Crystal, Space group, System, Theory, Electronic DOS in a window of about ±0.2 eV centered on the Fermi energy [states/eV per atom], Mean carrier speed at the Fermi energy [10⁵ m/s], VRH shear modulus G [GPa], Hill Young's modulus EH [GPa], VRH Poisson's ratio, Polycrystalline P-wave velocity [km s⁻¹]
hafnium monosilicide, "Cmmm, #65", on the lattice of TiSi, PBEsol, 0.312, 7.159, 104.4, 276.9, 0.326, 5.764